We ran hybrid DFT (HSE06) on the tetragonal (P42/nmc) phase of Hf₀.₅Zr₀.₅O₂ doped with Tb on 12.5% of cation sites, with 3.12% of the O sites vacant for charge compensation (zero pressure, one Hf₁₄Zr₁₄Tb₄O₆₂ SQS) (remark: the same calculation in r2SCAN+rVV10 missed its lab check; the tetragonal cell is distorted, and is tetragonal only on average; nearer to cubic than to tetragonal) and found that its orientationally averaged static dielectric constant, clamped cell is 30.2, its smallest principal value of ε_r^S (static) is 25.5, its second-largest principal static permittivity at constant strain is 30.7 and its largest principal static dielectric constant at fixed strain is 34.4.